## tetragonal intermetallic Ir12Co2Ni (space group I4/m), under biaxial strain of +1.6% in the (001) plane, other dimensions fixed
PBEsol+DMFT results
largest lasting moment of a d shell in the paramagnet: 0.610 μB
largest instantaneous moment of a d shell: 1.605 μB
mass enhancement of the quasiparticles: 1.305

## tetragonal dicobalt boride (Co2B) (space group I4/mcm)
PBEsol+DMFT results
largest lasting moment of a d shell in the paramagnet: 0.459 μB
largest instantaneous moment of a d shell: 1.494 μB
mass enhancement of the quasiparticles: 1.783

## ZnCuAl4O8 (space group F-43m), at 4 GPa
PBEsol+DMFT results
largest lasting moment of a d shell in the paramagnet: 0.945 μB
largest instantaneous moment of a d shell: 0.974 μB

## Fe5Ir (space group Cmmm), at 7.5 GPa
PBEsol+DMFT results
largest lasting moment of a d shell in the paramagnet: 1.946 μB
largest instantaneous moment of a d shell: 2.422 μB

## monoclinic intermetallic Ni7Zn3 (space group C2/m)
PBEsol+DMFT results
largest lasting moment of a d shell in the paramagnet: 0.234 μB
largest instantaneous moment of a d shell: 0.994 μB
mass enhancement of the quasiparticles: 1.867

## hexagonal yttrium iron indium sulfide Y3FeInS7 (space group P63), keeping the La3FeInS7 lattice
PBEsol+DMFT results
largest lasting moment of a d shell in the paramagnet: 3.738 μB
largest instantaneous moment of a d shell: 3.784 μB

## tetragonal intermetallic MnPt6Ni (space group P4/mmm)
PBEsol+DMFT results
largest lasting moment of a d shell in the paramagnet: 3.908 μB
largest instantaneous moment of a d shell: 4.026 μB

## tetragonal intermetallic HfMn2Cu3 (space group P4/mmm)
PBEsol+DMFT results
largest lasting moment of a d shell in the paramagnet: 3.443 μB
largest instantaneous moment of a d shell: 3.599 μB